Calculated properties

the magnesium iron oxide Mg₃FeO₄ (space group C2/m) (start: HSE06) was studied in G0W0@HSE06, where its band gap by G0W0 from HSE06 equals 3.81 eV, its least direct gap within one spin by G0W0 from HSE06 equals 4.01 eV, its splitting of the conduction edge between the spins by G0W0 from HSE06 equals 0.00 eV and its splitting of the valence edge between the spins by G0W0 from HSE06 equals 0.00 eV.
Within G0W0@HSE06, Ni2Mn3O8 (space group C2/m) (start: HSE06) is found to have a band gap by G0W0 from HSE06 of 3.16 eV, a least direct gap within one spin by G0W0 from HSE06 of 3.34 eV, a splitting of the conduction edge between the spins by G0W0 from HSE06 of 0.08 eV and a splitting of the valence edge between the spins by G0W0 from HSE06 of 0.04 eV.
the magnesium vanadium oxide Mg₄VO₅ (space group I4/mmm) (start: HSE06) was studied in G0W0@HSE06, where its band gap by G0W0 from HSE06 equals 3.46 eV, its least direct gap within one spin by G0W0 from HSE06 equals 4.70 eV, its splitting of the conduction edge between the spins by G0W0 from HSE06 equals 0.00 eV and its splitting of the valence edge between the spins by G0W0 from HSE06 equals 0.00 eV.